[DFT (PBEsol)] VNbCN (space group No. 156), Pb dopant on a Nb site (Pb_{Nb}), x_Pb = 11.1%: density of states N(E) averaged over approximately EF ± 0.4 eV = 0.476 states/eV per atom
[DFT (PBEsol)] InGaSb2 (space group No. 156), (11-20) slab, 4.5 Å thick layer: EA = 3.82 eV
[DFT (PBE)] In2Al5PAs6 (space group No. 1), neutral As vacancy (VAs) (site 4 of 6), simulation box of 28 atoms (remark: doubtful): total spin magnetic moment of the cell = 0.335 Bohr magnetons, highest spin magnetic moment among all atomic sites = 0.022 Bohr magnetons
[LAK] MgLiP (space group P-62m), (10-10) surface, 22.7 Å film: EA = 3.10 eV
[DFT (PBEsol)] ZrTi3N4 (space group No. 221), neutral N vacancy (VN) (next to 6 Ti), simulation box of 32 atoms: mean outward relaxation of the nearest neighbours around the defect = 0.146 Å, largest atomic shift in the host crystal = 0.146 Å
[r2SCAN meta-GGA] TiNbB2 (space group Amm2), Mo substituting for Nb, 1 in 7: lattice constant a = 3.094 Å, unit-cell parameter b = 3.266 Å, length of lattice vector c = 8.614 Å, ⟨dNN⟩ (dopant site, 7-fold coordination) = 2.388 Å, per-atom volume change ΔV/V0 = -1.040 %
[vdW-DF-cx] MoSeTe (space group No. 164), nanosheet, 3-layer: cleavage energy Ecl = 0.42 J m-2
[DFT-LDA] CoAg (space group No. 187), (11-20) slab, 7.9 Å thick layer: vacuum work function = 4.58 eV
[MACE-MPA-0 (machine-learned potential)] PbGe2Si3C6 (space group P31m): ΔHf = 0.32 eV atom⁻¹
[DFT (PBE)] CoNiB2 (space group Amm2), (010) surface, 5.8 Å film: calculated Eg = 0.00 eV
[rev-vdW-DF2] TiMoSeTe3 (space group P3m1): density of states N(E) averaged over approximately EF ± 0.4 eV = 0.465 states/eV per atom
[GFN1-xTB (tight binding)] SiGe7 (space group P-43m): Γ-point frequency of the computational cell's topmost phonon branch = 305.4 cm-1, ΔH_mix from the Fd-3m end members Ge and Si = -19.14 meV/atom